ZrRhP (zirconium rhodium phosphide) (No. 62) by r2SCAN+rVV10 => formation energy -1.41 eV per atom
U-Fe-Sn compound U2Fe2Sn (No. 127) by r2SCAN meta-GGA => formation energy -0.01 eV per atom